Calculated properties

We ran r2SCAN on Ca<sub>6</sub>Ge<sub>2</sub>NF (Fm-3m) and found that its volume is 21.7 Å³ per atom. When LaYBiTe (R3m) is calculated with r²SCAN+rVV10, the absorption cross section per unit volume of a small sphere in water from 400 to 700 nm is 11 μm²/μm³ and the absorption cross section per unit volume of a small sphere in water from 700 to 1350 nm is 14 μm²/μm³. We ran r²SCAN shifted to the HSE06 gap with spin–orbit coupling on PbNp<sub>2</sub>O<sub>8</sub> (C2/m) and found that its refractive index at 589 nm for light polarized at 28° to a is 2.47, its index of refraction at 589 nm for light polarized 41° from the c-axis is 2.75 and its refractive index for 589 nm light polarised parallel to the b-axis is 3.67. We ran r2SCAN on MgNiZn<sub>11</sub> (C2/m) and found that its ε<sub>1</sub> at 633 nm is -17 and its imaginary permittivity ε″ at 633 nm is 26. When LaZn<sub>2</sub>Ga<sub>2</sub> (I4/mmm) is calculated with r2SCAN, the spectral width of the indefinite-permittivity range is 0.00 eV and the ⟨ε<sub>2</sub>^inter⟩ (800–2500 nm) is 28. We ran r²SCAN+rVV10 on C36H30Ge2O2 (P-1) and found that its enthalpy of formation is 0.01 eV atom⁻¹. We ran r2SCAN on the 155Gd Mössbauer spectrum of Gd2MgTl (Fm-3m) and found that its Gd Mössbauer isomer shift with respect to a source in SmPd<sub>3</sub> is 0.39 mm/s, its Gd quadrupole coupling constant is -1.15 mm/s, its V<sub>zz</sub> at the Gd nucleus is -2.61 ×10²¹ V/m² and its Gd-site field-gradient asymmetry parameter is 0.00. We ran r²SCAN+rVV10 on BaAuSe<sub>2</sub> (P4mm) and found that its interband contribution to ε<sub>2</sub> at 3 eV is 2.7 and its interband contribution to ε<sub>2</sub> at 5 eV is 4.9. When ScSnMoO6 (P42nm) is calculated with r²SCAN+U, the Mo 4d electron count per atom (filled states) is 3.4, the mean energy of the filled molybdenum 4d states measured from the valence band edge is -4.05 eV, the O 2p electron count per atom (filled states) is 4.9 and the mean energy of the filled oxygen 2p states measured from the valence band edge is -3.00 eV. When AlB2-type LuB<sub>2</sub> (P6/mmm) is calculated with r2SCAN, the spectral reflectance R(λ) at 450 nm is 30 %, the spectral reflectance R(λ) at 550 nm is 35 %, the spectral reflectance R(λ) at 633 nm is 35 % and the spectral reflectance R(λ) at 650 nm is 34 %. We ran r²SCAN+rVV10 on TlAgUTe<sub>3</sub> (Cmcm) and found that its volume is 31.6 Å³ per atom. We ran r2SCAN on NpCoC<sub>2</sub> (Amm2) and found that its DOS at E<sub>F</sub> with SOC is 0.51 per eV per atom. When V<sub>2</sub>IrPd (P4/mmm) is calculated with r2SCAN, the V–Ir nearest-neighbor distance is 2.68 Å and the V–Pd nearest-neighbor distance is 2.68 Å. When Cs<sub>3</sub>SrMg<sub>2</sub>Cl<sub>9</sub> (P-3m1) is calculated with r²SCAN+rVV10, the Mg–Cl nearest-neighbor distance is 2.48 Å, the Sr–Cl nearest-neighbor distance is 2.81 Å and the Cs–Cl nearest-neighbor distance is 3.65 Å. When GdScCl<sub>6</sub> (C2) is calculated with r²SCAN+rVV10 shifted to the HSE06 gap, the photon energy hν at the 1 per micron onset of direct absorption is 5.37 eV, the theoretical absorption onset relative to the band gap is 0.16 eV, the photon energy hν at the 10 per micron onset of direct absorption is 5.62 eV, the direct absorption coefficient at 589 nm is 0.00 per μm and the photovoltaic efficiency limit of a 0.5 μm film from direct optical transitions is 0.0 %. When CdSeCl (P2/m) is calculated with r²SCAN+rVV10, the E_above_hull is 74 meV per atom, the cohesion energy is 2.66 eV atom⁻¹ and the density ρ is 4.63 g/cm3. When Au4In2AlSn3 (P3m1) is calculated with r2SCAN, the ε<sub>1</sub> at 633 nm is -21 and the imaginary permittivity ε″ at 633 nm is 29. When C<sub>2</sub>H<sub>4</sub>N<sub>6</sub>O (Pnn2) is calculated with r²SCAN+rVV10, the electron band mass is 5.90 m₀. When Ti<sub>7</sub>Bi (I4/mmm) is calculated with r2SCAN, the volume is 18.3 Å³ per atom. When PdPt<sub>2</sub>B (Pnma) is calculated with r2SCAN, the DOS at E<sub>F</sub> with SOC is 0.43 per eV per atom. When MoFePt<sub>2</sub> (I4/mmm) is calculated with r2SCAN, the plasma energy is 3.97 eV, the root-mean-square Fermi velocity is 4.02 ×10⁵ m/s, the product of resistivity and mean free path is 14.1 ×10⁻¹⁶ Ω m², the lowest free-carrier plasma energy is 3.94 eV, the maximum plasma energy ħω_p is 4.03 eV and the ρ × λ (best axis) is 13.9 ×10⁻¹⁶ Ω m². When FeMoTe<sub>2</sub> (P3m1) is calculated with r²SCAN+rVV10, the B<sub>0</sub> is 43 GPa. We ran r2SCAN on Sc9Al3O2 (P-3m1) and found that its B<sub>0</sub> is 91 GPa. When C<sub>2</sub>H<sub>14</sub>N<sub>6</sub>O<sub>6</sub>P<sub>2</sub>Zn (Fdd2) is calculated with r²SCAN+rVV10, the V<sub>zz</sub> at the Zn nucleus is 2.95 ×10²¹ V/m², the Zn-site field-gradient asymmetry parameter is 0.89, the Zn quadrupolar coupling constant C<sub>Q</sub> (absolute value) is 8.70 MHz, the highest zero-field quadrupole resonance frequency of the Zn nuclei is 2.34 MHz, the V<sub>zz</sub> at the C nucleus is 2.84 ×10²¹ V/m² and the C-site field-gradient asymmetry parameter is 0.05.